Task: estimate the BEEF-vdW result for a (110)-oriented surface of Mo5Ag (C2/m) (7.7 Å slab) (remark: doubtful: it includes the strain energy of another functional's geometry).
Answer: surface formation energy 2.6 J/m²

Task: estimate the PET-OMat-S (machine-learned potential) result for the (110) surface of Ta5Ru (P4/mmm) (6.8 Å film).
Answer: surface formation energy 2.4 J/m²

Q: What does HSEsol+SOC give for a (010)-oriented surface of NbCuSn (Pnma) (3.9 Å slab) (remark: doubtful: it includes the strain energy of another functional's geometry)?
A: The surface formation energy is 1.7 J/m².

Q: What does HSE give for a (101)-oriented surface of NbRu5Al4 (P4/mmm) (8.9 Å slab) (remark: doubtful: it includes the strain energy of another functional's geometry)?
A: The surface formation energy is 2.8 J/m².

Q: What does PBEsol+D3(BJ) give for a (110)-oriented surface of B2PAs (I-42d) (8.2 Å slab) (remark: doubtful: it includes the strain energy of another functional's geometry)?
A: The surface formation energy is 2.4 J/m².

Task: estimate the HSE result for a (110)-oriented surface of BaPdZnSb2 (P4/nmm) (4.8 Å slab) (remark: doubtful: it includes the strain energy of another functional's geometry).
Answer: surface formation energy 0.6 J/m²

Task: estimate the LDA result for a (11-20)-oriented surface of YNbN2 (P6_3/mmc) (4.7 Å slab) (remark: doubtful: it includes the strain energy of another functional's geometry).
Answer: surface formation energy 2.9 J/m²

Q: What does PET-OMAD-S (machine-learned potential) give for a (010)-oriented surface of BiAs3Se6 (P2_1/m) (7.7 Å slab)?
A: The surface formation energy is 0.3 J/m².

Q: What does r2SCAN+D3(BJ) give for the (110) surface of InGaAlP3 (Cmc21) (3.9 Å film)?
A: The surface formation energy is 0.8 J/m².

Task: estimate the HSE result for a (100)-oriented surface of ordered Ga0.4Al0.6As0.6Sb0.4 (I-4m2) (6.2 Å slab).
Answer: surface formation energy 0.7 J/m²

Q: What does PET-OMat-S (machine-learned potential) give for a (110)-oriented surface of MoCo2Al (P4/mmm) (5.7 Å slab)?
A: The surface formation energy is 2.5 J/m².

Task: estimate the PET-OMat-S (machine-learned potential) result for a (100)-oriented surface of CsPbI3 (Cmcm) (9.4 Å slab).
Answer: surface formation energy 0.1 J/m²